## In2AlF5 (Cmcm)
r2SCAN+rVV10 results
⟨V$_{Bader}$⟩(In): 29.5 Å^3
⟨V$_{Bader}$⟩(Al): 3.0 Å^3
⟨V$_{Bader}$⟩(F): 14.6 Å^3

## RuGaAcO$_6$ (P$\bar{3}$1c, #163)
r2SCAN results
⟨V$_{Bader}$⟩(Ga): 6.9 Å^3
⟨V$_{Bader}$⟩(Ac): 22.5 Å^3
⟨V$_{Bader}$⟩(Ru): 9.4 Å^3
⟨V$_{Bader}$⟩(O): 14.0 Å^3

## MnCuS$_2$ (P$\bar{4}$m2, #115)
r2SCAN results
⟨V$_{Bader}$⟩(Cu): 13.2 Å^3
⟨V$_{Bader}$⟩(Mn): 12.9 Å^3
⟨V$_{Bader}$⟩(S): 24.9 Å^3

## CoTi$_3$N (Cmcm, #63)
r2SCAN results
⟨V$_{Bader}$⟩(Ti): 10.5 Å^3
⟨V$_{Bader}$⟩(Co): 20.3 Å^3
⟨V$_{Bader}$⟩(N): 11.3 Å^3

## BiO$_2$ (R3m, #160)
r2SCAN results
⟨V$_{Bader}$⟩(Bi): 15.3 Å^3
⟨V$_{Bader}$⟩(O): 13.4 Å^3

## HfMn$_2$Li$_3$Se$_6$ (C2/m, #12)
r2SCAN results
⟨V$_{Bader}$⟩(Li): 3.9 Å^3
⟨V$_{Bader}$⟩(Mn): 11.8 Å^3
⟨V$_{Bader}$⟩(Hf): 13.0 Å^3
⟨V$_{Bader}$⟩(Se): 31.8 Å^3

## Bi$_2$AuY (P4/nmm, #129)
r2SCAN+rVV10 results
⟨V$_{Bader}$⟩(Y): 16.8 Å^3
⟨V$_{Bader}$⟩(Au): 24.0 Å^3
⟨V$_{Bader}$⟩(Bi): 30.9 Å^3

## Tl4CaPu3O12 (Im-3m)
r2SCAN+U results
⟨V$_{Bader}$⟩(Tl): 25.2 Å^3
⟨V$_{Bader}$⟩(Ca): 12.2 Å^3
⟨V$_{Bader}$⟩(Pu): 13.6 Å^3
⟨V$_{Bader}$⟩(O): 13.8 Å^3

## Ni3Sn-type La3Al (P63/mmc)
r2SCAN results
⟨V$_{Bader}$⟩(La): 30.0 Å^3
⟨V$_{Bader}$⟩(Al): 33.7 Å^3

## ordered SrMg$_{0.5}$Zn$_{1.5}$Si$_2$ (P$\bar{4}$m2, #115)
r2SCAN results
⟨V$_{Bader}$⟩(Sr): 18.5 Å^3
⟨V$_{Bader}$⟩(Mg): 6.3 Å^3
⟨V$_{Bader}$⟩(Zn): 17.1 Å^3
⟨V$_{Bader}$⟩(Si): 26.0 Å^3

## TaPbSe$_2$ (P$\bar{6}$m2, #187)
r2SCAN results
⟨V$_{Bader}$⟩(Pb): 29.1 Å^3
⟨V$_{Bader}$⟩(Ta): 14.5 Å^3
⟨V$_{Bader}$⟩(Se): 25.1 Å^3

## IrCuSrO$_6$ (C2, #5)
r2SCAN results
⟨V$_{Bader}$⟩(Sr): 17.5 Å^3
⟨V$_{Bader}$⟩(Cu): 8.2 Å^3
⟨V$_{Bader}$⟩(Ir): 10.4 Å^3
⟨V$_{Bader}$⟩(O): 14.3 Å^3